Simulation summary

1. ordered Mg₀.₅Zn₀.₅Se(101̄0) (space group P6₃mc), 3.6 Å film: HSE06 electron affinity χ 3.1 eV